First-principles data

compound, symmetry, system, method, result
ZnWSe4, C2/c, -, rVV10, density of states within about 0.4 eV of the Fermi level 0.291 states/eV per atom; shear modulus (Hill average) 8.75 GPa; Young's modulus (Hill average) 24.00 GPa; Poisson's ratio (Hill average) 0.371
TaVGa2, Amm2, +1.6% biaxial strain in the (001) plane, HSE06 hybrid DFT, volume 16 Å³ per atom